Al₃NAs₂ (space group I-4m2, no. 119) | DFT (r2SCAN) | ΔHf: -0.65 eV/atom